DFT results

K3Al2As3 [P21/m] / r2SCAN and r2SCAN+rVV10 / total (electronic + ionic) dielectric constant: 11.3
K3LaO8P2 [P21/m, #11] / hybrid DFT (HSE06) / high-frequency dielectric constant ε_∞: 2.66 / optical refractive index: 1.63 / optical anisotropy Δn: 0.040 / reflectance in the transparent region below the gap: 0.057 / electronic polarizability α_e: 17.4 Å³ per formula unit
wurtzite CdTe [P63mc] / r2SCAN+rVV10 / ω_max: 167 cm⁻¹ / highest Γ-point LO phonon wavenumber: 167 cm⁻¹ / average phonon frequency: 101 cm⁻¹ / Debye temperature θ_D from the average phonon frequency: 193 K / widest phononic band gap: 0 cm⁻¹ / phonon zero-point energy E_ZP: 18.7 meV/atom [experimental value: CdTe (F-43m): Debye temperature = 162.7 K (single crystal, from elastic constants); CdTe (phase not stated): zone-centre LO phonon = 21.2 meV (80 K)]
InLaPt [P-62m, #189] / DFT (r2SCAN) / phonon energy at which the cumulative resistivity at 77 K reaches 50% of its total: 9.3 meV
PdSb2Sm [P4/nmm, #129] / DFT (r2SCAN) / phonon energy at which the cumulative resistivity at 77 K reaches 50% of its total: 8.5 meV
monoclinic K2TeBr6 [P21/c] / hybrid DFT (HSE06) / high-frequency dielectric constant ε_∞: 3.87 / optical refractive index: 1.97 / optical anisotropy Δn: 0.005 / reflectance in the transparent region below the gap: 0.106 / electronic polarizability α_e: 34.7 Å³ per formula unit
ZnBeTe2 [Cm] / r2SCAN and r2SCAN+rVV10 (remark: signs depend on the cell's orientation) / EO coefficient r51: -0.73 pm/V / EO coefficient r62: 0.65 pm/V / EO coefficient r21: 0.64 pm/V / EO coefficient r13: -0.60 pm/V
wurtzite-stannite copper cadmium germanium sulfide [Pmn21, #31] / DFT (r2SCAN) (remark: signs depend on the cell's orientation) / electronic EO coefficient r33^el: -2.06 pm/V / electronic EO coefficient r23^el: 1.03 pm/V / electronic EO coefficient r42^el: 1.02 pm/V / electronic EO coefficient r51^el: 0.29 pm/V / electronic EO coefficient r13^el: 0.32 pm/V